First-principles data

gaseous TaF2Cl3, name: trichlorodifluorotantalum by G0W0@ωB97X-D3(BJ)//ωB97X-D3(BJ) (remark: not checked against measurements) → binding energy of occupied level 1 (counted from the highest, with levels of like energy grouped) 12.6 eV, binding energy of occupied level 2 (counted from the highest, with levels of like energy grouped) 12.8 eV, binding energy of occupied level 3 (counted from the highest, with levels of like energy grouped) 13.1 eV, binding energy of occupied level 4 (counted from the highest, with levels of like energy grouped) 14.4 eV, binding energy of occupied level 5 (counted from the highest, with levels of like energy grouped) 15.1 eV, binding energy of occupied level 6 (counted from the highest, with levels of like energy grouped) 15.3 eV
gaseous Ru(CO)2(PMe3), name: dicarbonyl(trimethylphosphine)ruthenium by G0W0@ωB97X-D3(BJ)//ωB97X-D3(BJ) (remark: not checked against measurements) → binding energy of occupied level 1 (counted from the highest, with levels of like energy grouped) 6.2 eV, binding energy of occupied level 2 (counted from the highest, with levels of like energy grouped) 7.4 eV, binding energy of occupied level 3 (counted from the highest, with levels of like energy grouped) 7.7 eV, binding energy of occupied level 4 (counted from the highest, with levels of like energy grouped) 8.7 eV, binding energy of occupied level 5 (counted from the highest, with levels of like energy grouped) 10.1 eV, binding energy of occupied level 6 (counted from the highest, with levels of like energy grouped) 12.5 eV
gaseous Ti(NEtMe), name: (ethylmethylamido)titanium by G0W0@ωB97X-D3(BJ)//ωB97X-D3(BJ) (remark: not checked against measurements; a ground state's spin is unsure) → binding energy of occupied level 1 (counted from the highest, with levels of like energy grouped) 6.1 eV, binding energy of occupied level 2 (counted from the highest, with levels of like energy grouped) 6.6 eV, binding energy of occupied level 3 (counted from the highest, with levels of like energy grouped) 7.1 eV, binding energy of occupied level 4 (counted from the highest, with levels of like energy grouped) 8.0 eV, binding energy of occupied level 5 (counted from the highest, with levels of like energy grouped) 10.7 eV, binding energy of occupied level 6 (counted from the highest, with levels of like energy grouped) 12.3 eV
gaseous RuF4, name: ruthenium tetrafluoride by G0W0@ωB97X-D3(BJ)//ωB97X-D3(BJ) (remark: not checked against measurements) → binding energy of occupied level 1 (counted from the highest, with levels of like energy grouped) 13.0 eV, binding energy of occupied level 2 (counted from the highest, with levels of like energy grouped) 13.3 eV, binding energy of occupied level 3 (counted from the highest, with levels of like energy grouped) 13.9 eV, binding energy of occupied level 4 (counted from the highest, with levels of like energy grouped) 14.3 eV, binding energy of occupied level 5 (counted from the highest, with levels of like energy grouped) 14.7 eV, binding energy of occupied level 6 (counted from the highest, with levels of like energy grouped) 15.1 eV
gaseous RhCp(CO)2, name: dicarbonyl(cyclopentadienyl)rhodium by G0W0@ωB97X-D3(BJ)//ωB97X-D3(BJ) (remark: not checked against measurements) → binding energy of occupied level 1 (counted from the highest, with levels of like energy grouped) 7.6 eV, binding energy of occupied level 2 (counted from the highest, with levels of like energy grouped) 8.5 eV, binding energy of occupied level 3 (counted from the highest, with levels of like energy grouped) 9.6 eV, binding energy of occupied level 4 (counted from the highest, with levels of like energy grouped) 9.7 eV, binding energy of occupied level 5 (counted from the highest, with levels of like energy grouped) 10.2 eV, binding energy of occupied level 6 (counted from the highest, with levels of like energy grouped) 10.6 eV
gaseous ZnEt(nBu), name: butyl(ethyl)zinc by G0W0@ωB97X-D3(BJ)//ωB97X-D3(BJ) → binding energy of occupied level 1 (counted from the highest, with levels of like energy grouped) 8.7 eV
gaseous SiH3(hmds), name: (bis(trimethylsilyl)amino)silane by G0W0@ωB97X-D3(BJ)//ωB97X-D3(BJ) → binding energy of occupied level 1 (counted from the highest, with levels of like energy grouped) 9.2 eV, binding energy of occupied level 2 (counted from the highest, with levels of like energy grouped) 10.8 eV, binding energy of occupied level 3 (counted from the highest, with levels of like energy grouped) 11.5 eV, binding energy of occupied level 4 (counted from the highest, with levels of like energy grouped) 11.6 eV, binding energy of occupied level 5 (counted from the highest, with levels of like energy grouped) 12.4 eV, binding energy of occupied level 6 (counted from the highest, with levels of like energy grouped) 12.6 eV
gaseous Ti(NH2)(NMe2)2, name: amidobis(dimethylamido)titanium by G0W0@ωB97X-D3(BJ)//ωB97X-D3(BJ) (remark: not checked against measurements) → binding energy of occupied level 1 (counted from the highest, with levels of like energy grouped) 6.3 eV, binding energy of occupied level 2 (counted from the highest, with levels of like energy grouped) 8.2 eV, binding energy of occupied level 3 (counted from the highest, with levels of like energy grouped) 8.4 eV, binding energy of occupied level 4 (counted from the highest, with levels of like energy grouped) 9.2 eV, binding energy of occupied level 5 (counted from the highest, with levels of like energy grouped) 11.0 eV, binding energy of occupied level 6 (counted from the highest, with levels of like energy grouped) 11.1 eV